Calculated properties

With DFT-PBEsol, we obtain for Ga2SeTe2 [Imm2] (+1.5% uniaxial strain along [100]) (remark: doubtful) an effective mass of electrons of 0.11 m₀.
Calculations on hexagonal WSe2 (tungsten(IV) selenide) [P-6m2] (+3% biaxial strain parallel to (0001)) with GFN1-xTB (tight binding) (remark: doubtful: it relaxed to a cell whose proportions differ from the given one's by over 8%) yield an effective mass of electrons of 0.64 m₀.
With AK13, we obtain for monoclinic C14H24Si2 [C2/m] (pressurized to 1.5 GPa) (remark: doubtful) an effective mass of electrons of 4.00 m₀.
With MS2, we obtain for hexagonal germanium oxide an effective mass of electrons of 0.40 m₀.
With DFT-r2SCAN, we obtain for ScTiO3 [Pmn21] (remark: doubtful: the gap is so narrow that the bands may be inverted) an effective mass of electrons of 1.82 m₀.
With DFT-r2SCAN, we obtain for monoclinic PbZn4S2Te3 [Cm] (using the CdZn4S2Te3 cell parameters) an effective mass of electrons of 0.49 m₀.
With LAK, we obtain for rhombohedral Ca2AuO2I [R-3m] an effective mass of electrons of 0.58 m₀.
With DFT-PBEsol, we obtain for monoclinic Mg2SnZnO4 [P2/m] (pressurized to 8 GPa) an effective mass of electrons of 0.44 m₀.
With MS-B86bl, we obtain for tetragonal NaCaIrH6 [P4/nmm] an effective mass of electrons of 0.57 m₀.
Calculations on orthorhombic YBiO2Se [Cmcm] (-1.2% biaxial strain parallel to (100)) with DFT-HSE06 yield an effective mass of electrons of 0.55 m₀.
With DFT (LDA), we obtain for rhombohedral BiAlO3 [R3m] an effective mass of electrons of 0.32 m₀.
Calculations on orthorhombic SnSi5 [C222] with DFT-PBEsol (remark: doubtful: the gap is so narrow that the bands may be inverted) yield an effective mass of electrons of 0.28 m₀.
With DFT-PBEsol, we obtain for monoclinic Na5BiO5 [C2/m] an effective mass of electrons of 0.36 m₀.
With MGGAC, we obtain for Rb2PdH6 [Fm-3m] (-0.5% biaxial strain in the (001) plane) (remark: doubtful) an effective mass of electrons of 0.72 m₀.
Measurements on WO3 (P21/c) at ambient pressure find an electron mass of 0.9 m_e (298 K, approximate value). With DFT-HSE06, we obtain for cubic WO3 (tungstic oxide) [Pm-3m] (pressurized to 5 GPa) (remark: doubtful) an effective mass of electrons of 0.26 m₀.
With DFT-r2SCAN, we obtain for Sc3GaAl2N6 [Cm] (+1.6% uniaxial strain along [001], other dimensions held) an effective mass of electrons of 0.81 m₀.